Computed values

monoclinic (P21/c) ZrO2 with Lu on 3.12% of the cation sites and Nb on 3.12% of the cation sites, stress-free, one quasi-random Zr30LuNbO64 cell | r²SCAN+rVV10 | orientationally averaged static dielectric constant, clamped cell: 20.1 | lowest principal static dielectric constant at constant strain: 16.2 | intermediate principal component of the static permittivity tensor (clamped): 21.2 | greatest principal value of the static relative permittivity tensor at zero strain change: 22.9
tetragonal (P42/nmc) ZrO2 with Ti on 6.25% of the cation sites, clamped to the polar phase's (111) plane at 0% biaxial strain, in its own lowest orientation, one quasi-random Zr30Ti2O64 cell | r²SCAN+rVV10 (remark: this method missed its lab check) | orientationally averaged static dielectric constant, clamped cell: 50.3 | out-of-plane static dielectric constant (constant strain, fourfold axis ~55° from the surface normal): 38.0 | lowest principal static dielectric constant at constant strain: 18.7 | intermediate principal component of the static permittivity tensor (clamped): 45.7 | greatest principal value of the static relative permittivity tensor at zero strain change: 86.3
Ba-site-substituted BaZrO3 in the perovskite structure (2 Ca per 8 f.u.), one quasi-random cell, stress-free, space group Pmm2, pseudocubic axes a ≤ b ≤ c, single domain at 0 K and fixed strain | r²SCAN+rVV10 with PBEsol's Born charges and ε∞ (remark: this method missed its lab check; the perovskite cell's tilts and polarity may come from its cation order; the cell is polar, so this may be a frozen ferroelectric's response) | average static permittivity ⟨ε_s⟩: 48.0 | static dielectric constant along a: 52.8 | static dielectric tensor component ε_bb: 44.6 | c-axis static dielectric constant: 46.7
polar Pca2₁ phase of Hf0.5Zr0.5O2 with 6.25 cat.% Si, stress-free, one quasi-random Hf15Zr15Si2O64 cell | DFT (r2SCAN) | orientationally averaged static dielectric constant, clamped cell: 26.2 | static dielectric constant along the long a axis at fixed strain: 19.3 | b-axis static k value at fixed strain: 28.8 | static dielectric constant parallel to the polarization axis c at constant strain: 30.4
rutile TiO2 with 2 Ga for Ti and 2 Ta for Ti in 8 formula units, lowest arrangement found, stress-free, space group Cm, the ideal rutile cell's axes a ≤ b, single domain at 0 K and fixed strain | r²SCAN+rVV10 with PBEsol's Born charges and ε∞ (remark: this method missed its lab check; a very soft mode makes the permittivity uncertain along one axis; functionals disagree on whether it's polar; the cell is polar, so this may be a frozen ferroelectric's response; undoped rutile TiO2 comes out much too soft) | average static permittivity ⟨ε_s⟩: 133 | static dielectric constant along a: 168 | static dielectric tensor component ε_bb: 168 | c-axis static dielectric constant: 63.8
tetragonal P42/nmc ZrO2 co-doped with Sc on 12.5% of cation sites and F on 6.25% of anion sites, stress-free, one quasi-random Zr28Sc4O60F4 cell | DFT (LDA) (remark: the same calculation in r2SCAN+rVV10 missed its lab check) | orientationally averaged static dielectric constant, clamped cell: 41.4 | lowest principal static dielectric constant at constant strain: 20.5 | intermediate principal component of the static permittivity tensor (clamped): 46.2 | greatest principal value of the static relative permittivity tensor at zero strain change: 57.5
perovskite SrTiO3, (110) film clamped to the lattice of CaRuO3, space group Imm2, pseudocubic axes a ≤ b, single domain at 0 K and fixed strain | DFT (PBEsol) (remark: the same calculation in r2SCAN+rVV10 missed its lab check; functionals disagree over twofold along one direction; functionals disagree on whether it's polar; the cell is polar, so this may be a frozen ferroelectric's response; omits the quantum motion that keeps real SrTiO3 non-polar) | average static permittivity ⟨ε_s⟩: 308 | static k value in the film thickness direction: 332 | static dielectric constant along a: 398 | static dielectric tensor component ε_bb: 401 | c-axis static dielectric constant: 125
monoclinic (P21/c) ZrO2 with La on 6.25% of the cation sites and compensating vacancies on 1.56% of the O sites, clamped to the polar phase's (111) plane at 0% biaxial strain, in its own lowest orientation, one quasi-random Zr30La2O63 cell | DFT (PBEsol) (remark: not checked against measurements) | orientationally averaged static dielectric constant, clamped cell: 23.1 | ε_⊥ at constant strain (long axis ≈55°, twofold axis ≈55° to the film normal, normal within the obtuse monoclinic angle): 24.8 | mean electronic dielectric constant: 5.50 | lowest principal static dielectric constant at constant strain: 21.2 | intermediate principal component of the static permittivity tensor (clamped): 22.8 | greatest principal value of the static relative permittivity tensor at zero strain change: 25.4
tetragonal (P42/nmc) ZrO2 with Lu on 6.25% of the cation sites and Ta on 6.25% of the cation sites, stress-free, one quasi-random Zr28Lu2Ta2O64 cell | hybrid DFT (HSE06) (remark: the same calculation in r2SCAN+rVV10 missed its lab check) | orientationally averaged static dielectric constant, clamped cell: 53.5 | lowest principal static dielectric constant at constant strain: 20.0 | intermediate principal component of the static permittivity tensor (clamped): 63.0 | greatest principal value of the static relative permittivity tensor at zero strain change: 77.4
tetragonal P42/nmc phase of HfO2 with Y (3.12% of cation sites) and Gd (3.12% of cation sites), charge-balanced by vacancies on 1.56% of the O sublattice, stress-free, one quasi-random Hf30YGdO63 cell | DFT (LDA) (remark: the same calculation in r2SCAN+rVV10 missed its lab check; functionals disagree widely) | orientationally averaged static dielectric constant, clamped cell: 42.3 | lowest principal static dielectric constant at constant strain: 21.8 | intermediate principal component of the static permittivity tensor (clamped): 48.7 | greatest principal value of the static relative permittivity tensor at zero strain change: 56.3
HfO2 with the monoclinic P21/c structure, Co acceptors on 6.25% of the cation sublattice, O-site vacancies (3.12%) providing charge compensation, stress-free, one quasi-random Hf30Co2O62 cell | r²SCAN+rVV10 | orientationally averaged static dielectric constant, clamped cell: 16.8 | lowest principal static dielectric constant at constant strain: 14.1 | intermediate principal component of the static permittivity tensor (clamped): 17.7 | greatest principal value of the static relative permittivity tensor at zero strain change: 18.5
rutile-type TiO2 with 1 Ge substituted for Ti per 8 formula units, (110) film clamped to the lattice of SnO2, space group P1, the ideal rutile cell's axes a ≤ b, single domain at 0 K and fixed strain | DFT (LDA) (remark: the same calculation in r2SCAN+rVV10 missed its lab check; for one orientation of the dopants; the cell is polar, so this may be a frozen ferroelectric's response; undoped rutile TiO2 comes out much too soft) | average static permittivity ⟨ε_s⟩: 127 | static k value in the film thickness direction: 55.4 | static dielectric constant along a: 56.7 | static dielectric tensor component ε_bb: 65.1 | c-axis static dielectric constant: 260
tetragonal (P42/nmc) ZrO2 with Ga on 12.5% of the cation sites and compensating vacancies on 3.12% of the O sites, clamped to the polar phase's (111) plane at -2% biaxial strain, in its own lowest orientation, one quasi-random Zr28Ga4O62 cell | DFT (LDA) (remark: the same calculation in r2SCAN+rVV10 missed its lab check; the tetragonal cell is distorted, and is tetragonal only on average) | orientationally averaged static dielectric constant, clamped cell: 29.0 | out-of-plane static dielectric constant (constant strain, fourfold axis ~55° from the surface normal): 27.0 | lowest principal static dielectric constant at constant strain: 23.3 | intermediate principal component of the static permittivity tensor (clamped): 28.4 | greatest principal value of the static relative permittivity tensor at zero strain change: 35.3
HfO2, polar orthorhombic phase (Pca21), (011) film at -1% biaxial strain | r²SCAN+rVV10 (remark: not checked against measurements) | orientationally averaged static dielectric constant, clamped cell: 20.3 | film k value (static, out-of-plane, fixed strain): 21.8 | mean electronic dielectric constant: 4.74 | static dielectric constant along the long a axis at fixed strain: 18.0 | b-axis static k value at fixed strain: 22.3 | static dielectric constant parallel to the polarization axis c at constant strain: 20.6
tetragonal (P42/nmc) phase of ZrO2 doped with Y on 12.5% of cation sites, with 3.12% of the O sites vacant for charge compensation, clamped to the polar phase's (111) plane at 0% biaxial strain, in its own lowest orientation, one quasi-random Zr28Y4O62 cell | DFT (r2SCAN) (remark: the same calculation in r2SCAN+rVV10 missed its lab check; the tetragonal cell is distorted, and is tetragonal only on average) | orientationally averaged static dielectric constant, clamped cell: 33.7 | out-of-plane static dielectric constant (constant strain, fourfold axis ~55° from the surface normal): 30.2 | lowest principal static dielectric constant at constant strain: 29.7 | intermediate principal component of the static permittivity tensor (clamped): 32.9 | greatest principal value of the static relative permittivity tensor at zero strain change: 38.3
polar orthorhombic (Pca21) Hf0.5Zr0.5O2 with Sm on 12.5% of the cation sites and compensating vacancies on 3.12% of the O sites, stress-free, one quasi-random Hf14Zr14Sm4O62 cell | DFT (LDA) (remark: the polar phase is strongly distorted) | orientationally averaged static dielectric constant, clamped cell: 30.6 | static dielectric constant along the long a axis at fixed strain: 22.6 | b-axis static k value at fixed strain: 29.5 | static dielectric constant parallel to the polarization axis c at constant strain: 39.6
tetragonal (P42/nmc) Hf0.5Zr0.5O2 with C on 3.12% of the cation sites, stress-free, one quasi-random Zr16Hf15CO64 cell | DFT (LDA) (remark: the same calculation in r2SCAN+rVV10 missed its lab check) | orientationally averaged static dielectric constant, clamped cell: 38.3 | lowest principal static dielectric constant at constant strain: 22.6 | intermediate principal component of the static permittivity tensor (clamped): 40.6 | greatest principal value of the static relative permittivity tensor at zero strain change: 51.6
tetragonal polymorph of Hf0.5Zr0.5O2 (P42/nmc) with titanium replacing 12.5% of the host cations, stress-free, one quasi-random Hf14Zr14Ti4O64 cell | r²SCAN+rVV10 (remark: this method missed its lab check; the tetragonal cell is distorted, and is tetragonal only on average) | orientationally averaged static dielectric constant, clamped cell: 62.0 | lowest principal static dielectric constant at constant strain: 19.2 | intermediate principal component of the static permittivity tensor (clamped): 53.0 | greatest principal value of the static relative permittivity tensor at zero strain change: 114.0
P21/c ZrO2 with 3.12% of the cations replaced by Y and 3.12% by Ta, stress-free, one quasi-random Zr30YTaO64 cell | DFT (r2SCAN) | orientationally averaged static dielectric constant, clamped cell: 20.3 | lowest principal static dielectric constant at constant strain: 16.6 | intermediate principal component of the static permittivity tensor (clamped): 21.2 | greatest principal value of the static relative permittivity tensor at zero strain change: 23.0
TiO2 (anatase, 8 f.u. cell, 1 Si in place of Ti), (101) film at 0% biaxial strain, space group P-42m, the ideal anatase cell's axes, single domain at 0 K and fixed strain | r²SCAN+rVV10 with PBEsol's Born charges and ε∞ (remark: this method missed its lab check) | average static permittivity ⟨ε_s⟩: 36.6 | static k value in the film thickness direction: 40.4 | static dielectric constant along a: 43.0 | static dielectric tensor component ε_bb: 43.0 | c-axis static dielectric constant: 23.9
Sc-doped polar orthorhombic Hf0.5Zr0.5O2 (Pca2₁) with Sc on 12.5% of cation sites and charge-compensating vacancies on 3.12% of O sites, (111) film at +2% biaxial strain, one quasi-random Hf14Zr14Sc4O62 cell | DFT (r2SCAN) (remark: not checked against measurements; the polar phase is strongly distorted) | orientationally averaged static dielectric constant, clamped cell: 31.7 | film k value (static, out-of-plane, fixed strain): 28.1 | mean electronic dielectric constant: 4.76 | static dielectric constant along the long a axis at fixed strain: 21.2 | b-axis static k value at fixed strain: 30.5 | static dielectric constant parallel to the polarization axis c at constant strain: 43.3
polar orthorhombic (Pca21) Hf0.5Zr0.5O2 with Y on 12.5% of the cation sites and compensating vacancies on 3.12% of the O sites, (111) film at -2% biaxial strain, one quasi-random Hf14Zr14Y4O62 cell | DFT (LDA) (remark: not checked against measurements) | orientationally averaged static dielectric constant, clamped cell: 23.5 | film k value (static, out-of-plane, fixed strain): 24.1 | mean electronic dielectric constant: 5.15 | static dielectric constant along the long a axis at fixed strain: 19.9 | b-axis static k value at fixed strain: 23.7 | static dielectric constant parallel to the polarization axis c at constant strain: 26.9
Ti-site-substituted CaTiO3 in the perovskite structure (2 Zr per 8 f.u.), one quasi-random cell, stress-free, space group P21, pseudocubic axes a ≤ b ≤ c, single domain at 0 K and fixed strain | DFT (LDA) (remark: the same calculation in r2SCAN+rVV10 missed its lab check; functionals give different space groups; r2SCAN+rVV10 overestimates undoped CaTiO3's permittivity) | average static permittivity ⟨ε_s⟩: 134 | static dielectric constant along a: 212 | static dielectric tensor component ε_bb: 72.8 | c-axis static dielectric constant: 116
polar Pca2₁ phase of Hf0.5Zr0.5O2 with 6.25 cat.% Ti, (001) film at -3% biaxial strain, one quasi-random Hf15Zr15Ti2O64 cell | DFT (r2SCAN) (remark: not checked against measurements) | orientationally averaged static dielectric constant, clamped cell: 22.9 | film k value (static, out-of-plane, fixed strain): 24.9 | mean electronic dielectric constant: 5.03 | static dielectric constant along the long a axis at fixed strain: 20.1 | b-axis static k value at fixed strain: 23.7 | static dielectric constant parallel to the polarization axis c at constant strain: 24.9